According to r2SCAN on HSE06 geometries, O-site Cl adjacent to O-site N in monoclinic zirconium dioxide (charge +1, spin 1/2, on the O site with 3 Zr at a mean 2.09 Å and the O site with 3 Zr at a mean 2.09 Å, about C1 symmetry, nucleus: Zr with 5 O at 2.05 to 2.19 Å, 1 N at 2.23 Å and 1 Cl at 2.45 Å, 2.23 Å from the atom with the most spin) (remark: this charge is never the stable one; the isotropic part is numerically unsure by about 3 MHz; the isotropic part lacks core polarization; in a test radical the isotropic part was over 25% off the all-electron value) has an isotropic component of the ⁹¹Zr hyperfine tensor of 11.2 MHz.
At the DD-PBE0 on HSE06 geometries level, O-site F adjacent to Hf-site Ti in ordered Hf0.5Zr0.5O2 (Pc, no. 7) (polar orthorhombic phase, Hf and Zr in alternate (001) planes, charge +2, spin 1/2, on the O site with 1 Hf and 2 Zr at a mean 2.11 Å, about C1 symmetry, nucleus: Zr with 7 O at 2.02 to 2.36 Å, 2.36 Å from the atom with the most spin) (remark: hardly checked against measurements for such a metal; the isotropic part is numerically unsure by about 3 MHz; the isotropic part lacks core polarization) shows an isotropic component of the ⁹¹Zr hyperfine tensor of 3.03 MHz.